## HgMo(SO4)2 in R-3, no. 148
r2SCAN+U results
E_f: -1.45 eV atom⁻¹

## LaBiO2Cl2 in P4mm, no. 99
r2SCAN results
nearest-neighbour bond length d(Bi–O): 2.31 Å
nearest-neighbour bond length d(La–O): 2.41 Å
nearest-neighbour bond length d(La–Cl): 3.07 Å

## Na2BeSnAs2 in P3m1
r2SCAN results
electron effective mass mn* (density of states): 0.90 mₑ
effective density of states at the conduction band edge at room temperature: 2.1e+19 cm^-3
CB1–CB2 separation: 1.06 eV
effective mass of holes: 0.48 mₑ
mdh*: 1.8 mₑ
Nv at room temperature: 6.2e+19 cm^-3

## Pu2TeCl2 in R-3m, no. 166
r2SCAN+rVV10 results
maximum spin moment within an atomic sphere: 5.24 μ_B